First-principles data

| Compound | Case | Theory | ⁶⁹Ga quadrupole coupling constant [MHz] | Quadrupole asymmetry parameter | Voronoi atomic spin population ρ [electrons] | PAW-sphere s spin population of the atom [electrons] | Local p-channel spin population (PAW-sphere projection) [electrons] | d-orbital spin population in the atom's PAW sphere [electrons] |
|---|---|---|---|---|---|---|---|---|
| GaN (gallium(III) nitride) | V_N–V_Ga, charge -1, spin 1/2, about C1 symmetry, nucleus: Ga with 4 N at 1.92 to 1.96 Å, 1.92 Å from the atom with the most spin, the higher in isotropic coupling's size of 2 such | HSE | 11.8 | 0.36 | -0.004 | -0.006 | -0.011 | 0.009 |